Calculated properties

| Crystal | Space group | Case | Theory | Result |
|---|---|---|---|---|
| MgZnSi | F-43m | - | r²SCAN | lowest zone-center optical phonon frequency (negative if imaginary) 250.1 1/cm; electron-phonon interaction constant lambda 0.203; electronic MFP λe (T = 300 K) 17.95 nm |
| KInGe | No. 187 | - | HSE06 | N(E) within ~0.2 eV of EF 0.030 states/eV per atom |
| CaRhGe₃ | No. 107 | - | r²SCAN | ρ(300 K) 31.8 μΩ cm |
| BaSr₂CaSe₄ | No. 10 | -3% uniaxial strain along [100] | HSE06 | V/N 30.8 Å^3/atom |
| AgCuAl2Se4 | I-4 | at 4 GPa | HSE06 | computed lowest direct bandgap 2.450 eV |
| MgCdZn2Se2S2 | C2 | - | LDA | V/N 22.7 Å^3/atom |
| ScZrNi2 | Fm-3m | - | PBEsol | N(E) within ~0.2 eV of EF 0.877 states/eV per atom; average band velocity magnitude at EF 3.801 10⁵ m/s; Voigt–Reuss–Hill shear modulus 44.23 GPa; E_VRH 119.6 GPa; C11 189.8 GPa; C12 107.8 GPa |
| NbAgCo3Ni | R3m | - | WC | net magnetic moment μ 0.45 μ_B/atom |
| HfPtSSe₃ | No. 156 | at 3 GPa | r2SCAN+D3(BJ) | V/N 21.3 Å^3/atom |
| Ca₃PIBr₂ | No. 123 | - | HSE06 | ΔHf -1.83 eV/atom |
| ScCo3B2 | P6/mmm | - | LAK | N(E) within ~0.4 eV of EF 0.528 states/eV per atom |
| La₂AgAu | No. 160 | - | HSE06 | N(E) within ~0.2 eV of EF 1.111 states/eV per atom; average band velocity magnitude at EF 2.211 10⁵ m/s |